Simulation summary

With DFT (r2SCAN), we obtain for Ru2BC [No. 187] (4 + 4 superlattice) an energy of formation of 0.08 eV/atom.